Computed values

| compound | space group | case | theory | remark | result |
|---|---|---|---|---|---|
| orthorhombic perovskite ZnGeO₃ | - | Ru_Ge defect, 1 out of 8 | GGA-PBEsol | - | net magnetic moment of the simulation cell (spin only) 2 μB |
| double perovskite Ba2YSbO6 | Fm-3m | Sn substituting for Sb, 1 in 4 | r²SCAN | doubtful | net magnetic moment of the simulation cell (spin only) 0.330 μB; largest single-site spin moment (m_max) 0.030 μB |
| tetragonal O4 Sn1 Sr2 | P4₂/ncm | As_Sn defect, 1 out of 4 | LDA | doubtful | net magnetic moment of the simulation cell (spin only) 0.102 μB; largest single-site spin moment (m_max) 0.020 μB |
| In8P4As3Sb | P3m1 | neutral P vacancy (site 3 of 4), 48-atom cell | GGA-PBEsol | doubtful | net magnetic moment of the simulation cell (spin only) 0.242 μB; largest single-site spin moment (m_max) 0.037 μB |